Calculated properties

1. single gas-phase pair of neutral Ni and Ag atoms, lowest electronic state found, relative to the separated-atom limit: scalar-relativistic CCSD(T) (remark: not checked against measurements; less sure, as one determinant describes the pair poorly) interaction energy (1.3 Å apart) 35.40 eV